First-principles data

Crystal  System  Method  Remark  Total-energy difference (this phase minus rutile) [meV per formula unit]
α-PbO₂-type (TiO₂)_8 cell with 4 Ti → Sn  a single unstressed quasi-random cell  r2SCAN+rVV10  this method missed its lab check; these methods wrongly put other TiO2 phases below rutile; the α-PbO2-type cell's phonons weren't tested  -16.5
brookite TiO₂:Dy (2 Dy_Ti + 1 V_O per 8 f.u.)  lowest-energy configuration found, zero stress  PBEsol  the same calculation in r2SCAN+rVV10 missed its lab check; the brookite cell is probably only metastable; the brookite cell is partly reconstructed; these methods wrongly put other TiO2 phases below rutile; the brookite cell's phonons weren't tested  -122.6
α-PbO₂-type (TiO₂)_8 cell with 1 Ti → Zr  cell relaxed at zero pressure  r2SCAN+rVV10  this method missed its lab check; these methods wrongly put other TiO2 phases below rutile; the α-PbO2-type cell's phonons weren't tested  -47.7
anatase-phase TiO₂ in which 1 Be and 2 Ta replace Ti atoms in a cell of 8 formula units  lowest-energy configuration found, zero stress  PBEsol  the same calculation in r2SCAN+rVV10 missed its lab check; the rutile cell is partly reconstructed; these methods wrongly put other TiO2 phases below rutile  23.6